Calculated properties

V_N–H complex near the pseudomorphic Al0.25Ga0.75N/GaN(0001) interface, 1.6 Å into the Al0.25Ga0.75N from interface 2, the N face, (000-1), of GaN against Al0.25Ga0.75N
functional: r²SCAN
remark: one site in one model; not checked against measurements
binding energy (positive if bound) relative to interstitial H 5.0 Å into the Al0.25Ga0.75N (Fermi level at the CBM of GaN): 1.96 eV